- bare amorphous InGaZnO4, one impact of a neutral 5 eV Cl atom, 0° incidence, aim 0.1 Å from the highest In atom, line of flight 1.69 Å from O at 0 Å and 0.10 Å from In at −1.2 Å relative to the top, T_slab = 0 K: r²SCAN molecular dynamics (remark: not checked against measurements; one trajectory, not a mean; a learned potential made the glass) kinetic energy of the reflected chlorine atom 0.07 eV, percentage of initial kinetic energy retained by the reflected chlorine 1.3 %, θ_out of reflected Cl w.r.t. the surface normal 86 degrees, scattering angle θ of reflected chlorine (from the direction of incidence) 94 degrees
- (100)-oriented Si slab with a 2×1 reconstruction and every dimer atom singly terminated by Br, one impact of a neutral 25 eV Cl atom, perpendicular incidence, target point 0.1 Å from the highest Si, line 0.77 Å from Br lying 2.1 Å above the top and 0.10 Å from Si lying at the top, substrate at 0 K: r²SCAN molecular dynamics (remark: not checked against measurements; one trajectory, not a mean) kinetic energy of the reflected chlorine atom 3.14 eV, percentage of initial kinetic energy retained by the reflected chlorine 12.5 %, θ_out of reflected Cl w.r.t. the surface normal 42 degrees, scattering angle θ of reflected chlorine (from the direction of incidence) 138 degrees